Calculated properties

formula; space group; case; functional; result
ferroelectric lithium metatantalate; R3c; +1.5% uniaxial strain along [0001]; MS1; "energy relative to the unstrained cell 1.569 meV/atom; uniaxial stress, positive in tension 3.447 GPa"
γ-NOTa; -; -0.8% biaxial strain in the (001) plane; r2SCAN; "energy relative to the unstrained cell 2.688 meV/atom; mean in-plane stress, positive in tension -4.031 GPa"
beryllium telluride; P4₂/mnm; +2% uniaxial strain along [110], other dimensions held; GFN1-xTB (tight binding); "energy relative to the unstrained cell 3.810 meV/atom; uniaxial stress, positive in tension 2.671 GPa"
YTeBr; Pmmn; -1% biaxial strain in the (001) plane; r2SCAN+D3(BJ); "energy relative to the unstrained cell 2.015 meV/atom; mean in-plane stress, positive in tension -0.944 GPa"
GaInSSe; R3m; -1% biaxial strain in the (0001) plane; vdW-DF3-opt1; "energy relative to the unstrained cell 1.748 meV/atom; mean in-plane stress, positive in tension -1.014 GPa"
CZSiS; Pmn2₁; +1.5% biaxial strain in the (001) plane; r2SCAN; "energy relative to the unstrained cell 4.237 meV/atom; mean in-plane stress, positive in tension 2.475 GPa"
AuBiCa₂; Fm-3m; -2.25% biaxial strain in the (001) plane; PBEsol; "energy relative to the unstrained cell 9.188 meV/atom; mean in-plane stress, positive in tension -2.466 GPa"
alpha-quartz GeO2; P3121; +6.75% shear strain between [1-100] and [11-20]; PBEsol; "energy relative to the unstrained cell 3.349 meV/atom; shear stress 1.188 GPa"
Al₂GaN₃; I4/mmm; -0.8% biaxial strain in the (001) plane; r2SCAN; "energy relative to the unstrained cell 1.656 meV/atom; mean in-plane stress, positive in tension -3.841 GPa"
ordered AlP₀.₅As₀.₅; P-4m2; +2.4% uniaxial strain along [001]; PBEsol; "energy relative to the unstrained cell 3.078 meV/atom; uniaxial stress, positive in tension 1.961 GPa"
Ag5BrI4; I4/mmm; +2% biaxial strain in the (110) plane, other dimensions held; r2SCAN; "energy relative to the unstrained cell 5.570 meV/atom; mean in-plane stress, positive in tension 1.489 GPa"
LiY2AuO2Te2; P-4m2; +1.6% uniaxial strain along [100]; r2SCAN; "energy relative to the unstrained cell 1.836 meV/atom; uniaxial stress, positive in tension 1.844 GPa"
In3GaP3As; Cm; -2.4% biaxial strain in the (001) plane; r2SCAN; "energy relative to the unstrained cell 11.02 meV/atom; mean in-plane stress, positive in tension -3.018 GPa"
3R-tungsten(IV) selenide; -; -0.5% biaxial strain in the (0001) plane; r2SCAN+D3(BJ); "energy relative to the unstrained cell 0.816 meV/atom; mean in-plane stress, positive in tension -1.220 GPa"
BaLaNO; R3m; +1% biaxial strain in the (10-10) plane; r2SCAN; "energy relative to the unstrained cell 1.370 meV/atom; mean in-plane stress, positive in tension 1.187 GPa"
O₆Se₂Sn; P2₁/c; +2.4% biaxial strain in the (100) plane; r2SCAN; "energy relative to the unstrained cell 2.645 meV/atom; mean in-plane stress, positive in tension 1.100 GPa"